{"formula": "orthorhombic NbTi3Si2Ge2", "sg": "Pmmm, orthorhombic", "xc": "WC", "average DOS within approximately ±0.4 eV of the Fermi level [states/eV per atom]": 0.616}